Calculated properties

Calculations on the reaction Zn-O + H2S → Zn-SH + H-O of one molecule with one Zn-O bond in InGaZnO4 glass (lowest found in a search over such bonds) with PBE0-D3(BJ) on r²SCAN+rVV10 geometries (remark: barely checked against measurements; a learned potential made the glass; probably about 0.2 eV too low, to judge by coupled cluster on molecules; the search is unsure in glasses with a metal; the molecule may have easier ways to react; the attacked bond doesn't fully break) yield an ETS (vs. free gas + empty glass) of 1.15 eV.

With HSE06-D3(BJ)//r²SCAN+rVV10, we obtain for the reaction PH2C(CH3)3(g) → PHC(CH3)3* + H* (dissociative adsorption) at the two atoms of one dimer (bare As and bare As) on clean β2(2×4) reconstruction of InAs(001) (the dimer is a top one, 2.96 nm² cell) (remark: r2SCAN+rVV10 missed its lab check on barriers) an apparent activation energy (TS relative to the separated reactants) of 0.50 eV and a reverse barrier relative to an intermediate state of 1.43 eV.

With PBE0-D3(BJ) on r²SCAN+rVV10 geometries, we obtain for the reaction Ta-O + HCl → Ta-Cl + H-O of one molecule with one Ta-O bond in Ta2O5 glass (at one 1.89 Å bond picked for a low transition state, with the attacked Ta bonded to 5 O, and the leaving O to 2 Ta at an angle of 160° to the bond) (remark: barely checked against measurements; a learned potential made the glass; probably about 0.2 eV too low, to judge by coupled cluster on molecules; the search is unsure in glasses with a metal; the attacked bond doesn't fully break; a higher saddle may lie on the way) an ETS (vs. free gas + empty glass) of 0.40 eV and an activation energy relative to the molecule's lowest-energy state next to the bond of 0.26 eV.

Calculations on the reaction As-As + H2 → As-H + H-As of one molecule with one As-As bond in amorphous As2Se3 (at one 2.54 Å bond picked as typical, with the attacked As bonded to 2 Se and 1 As, and the leaving As to 2 Se and 1 As at angles of 86° and 96° to the bond) with PBE0-D3(BJ) on r²SCAN+rVV10 geometries (remark: barely checked against measurements; a learned potential made the glass; probably about 0.2 eV too low, to judge by coupled cluster on molecules) yield an ETS (vs. free gas + empty glass) of 1.81 eV and an activation energy relative to the molecule's lowest-energy state next to the bond of 1.72 eV.

Calculations on the reaction Si-O + HCl → Si-Cl + H-O of one molecule with one Si-O bond in low-density amorphous SiO2 network (at one 1.62 Å bond picked for a low transition state, with the attacked Si bonded to 4 O, and the leaving O to 2 Si at an angle of 123° to the bond) with PBE0-D3(BJ) on r²SCAN+rVV10 geometries (remark: barely checked against measurements; the glass is a bond-switching model; probably about 0.2 eV too low, to judge by coupled cluster on molecules; the attacked bond doesn't fully break) yield an ETS (vs. free gas + empty glass) of 0.63 eV and an activation energy relative to the molecule's lowest-energy state next to the bond of 0.99 eV.

With rev-vdW-DF2 on r²SCAN+rVV10 geometries, we obtain for the reaction Ge-Se + CH3OH → Ge-OCH3 + H-Se of one molecule with one Ge-Se bond in amorphous GeSe (at one 2.4 Å bond picked as typical, with the attacked Ge bonded to 2 Se and 2 Ge, and the leaving Se to 2 Ge at an angle of 96° to the bond) (remark: barely checked against measurements; a learned potential made the glass; probably about 0.2 eV too low, to judge by coupled cluster on molecules) an ETS (vs. free gas + empty glass) of 2.27 eV and an activation energy relative to the molecule's lowest-energy state next to the bond of 2.98 eV.

Calculations on the reaction Si-O + NH3 → Si-NH2 + H-O of one molecule with one Si-O bond in borosilicate glass with four B to 15 Si (modelled as Si30B8O72) (at one 1.61 Å bond picked as typical, with the attacked Si bonded to 4 O, and the leaving O to 2 Si at an angle of 144° to the bond) with rev-vdW-DF2 on r²SCAN+rVV10 geometries (remark: barely checked against measurements; the glass is a bond-switching model; probably about 0.2 eV too low, to judge by coupled cluster on molecules) yield an ETS (vs. free gas + empty glass) of 1.46 eV and an activation energy relative to the molecule's lowest-energy state next to the bond of 1.84 eV.

With PBE0-D3(BJ) on r²SCAN+rVV10 geometries, we obtain for the reaction Ge-Se + H2O → Ge-OH + H-Se of one molecule with one Ge-Se bond in GeSe2 glass (at one 2.4 Å bond picked as typical, with the attacked Ge bonded to 4 Se, and the leaving Se to 2 Ge at an angle of 101° to the bond) (remark: barely checked against measurements; a learned potential made the glass; probably about 0.2 eV too low, to judge by coupled cluster on molecules; the highest of 2 saddles) an ETS (vs. free gas + empty glass) of 1.08 eV and an activation energy relative to the molecule's lowest-energy state next to the bond of 1.44 eV.

With rev-vdW-DF2 on r²SCAN+rVV10 geometries, we obtain for the reaction Si-O + HCl → Si-Cl + H-O of one molecule with one Si-O bond in amorphous SiOCN with 11 at.% H (Si40O40N18C10H14 model) (lowest found in a search over such bonds) (remark: barely checked against measurements; the glass is a bond-switching model; probably about 0.2 eV too low, to judge by coupled cluster on molecules) an ETS (vs. free gas + empty glass) of 0.38 eV.

With r²SCAN+rVV10, we obtain for the reaction Te-O + NH3 → Te-NH2 + H-O of one molecule with one Te-O bond in TeO2 glass (at one 1.95 Å bond picked for a low transition state, with the attacked Te bonded to 4 O, and the leaving O to 2 Te at an angle of 134° to the bond) (remark: barely checked against measurements; a learned potential made the glass; probably about 0.2 eV too low, to judge by coupled cluster on molecules; leaves out any barrier to the bond's final parting) an ETS (vs. free gas + empty glass) of 0.61 eV and an activation energy relative to the molecule's lowest-energy state next to the bond of 0.57 eV.

Calculations on the reaction Nb-O + NH3 → Nb-NH2 + H-O of one molecule with one Nb-O bond in Nb2O5 glass (at one 2 Å bond picked as typical, with the attacked Nb bonded to 6 O, and the leaving O to 2 Nb at an angle of 148° to the bond) with r²SCAN+rVV10 (remark: barely checked against measurements; a learned potential made the glass; other bonds change too; probably about 0.2 eV too low, to judge by coupled cluster on molecules; the search is unsure in glasses with a metal; the attacked bond doesn't fully break) yield an ETS (vs. free gas + empty glass) of 1.40 eV.

With rev-vdW-DF2 on r²SCAN+rVV10 geometries, we obtain for the reaction Si-H + NH3 → Si-NH2 + H2 of one molecule with one Si-H bond in a-Si:H with C_H = 10 at.% (simulation cell: H12Si108) (at one 1.5 Å bond picked as typical, with the attacked Si bonded to H at 1.50, Si at 2.35, Si at 2.36 and Si at 2.36 Å, and the leaving H to 1 Si) (remark: barely checked against measurements; a learned potential made the glass; some cells of the glass have a lower form; probably about 0.2 eV too low, to judge by coupled cluster on molecules; the highest of 2 saddles) an ETS (vs. free gas + empty glass) of 1.51 eV.